{"compound": "PbIn₂NpCl₈", "space_group": "P2/m", "method": "r²SCAN+rVV10 shifted to the HSE06 gap", "calculated absorption onset energy minus bandgap [eV]": 0.14, "direct optical absorption onset E_onset at 10 μm⁻¹ [eV]": 1.99, "direct absorption coefficient at 589 nm [per μm]": 8.1, "ideal PCE at 0.5 μm absorber thickness (direct transitions only) [%]": 21.3}